Computed values

## beta-Nb$_{2}$N
PW91 results
density of states within about 0.2 eV of the Fermi level: 0.388 states/eV per atom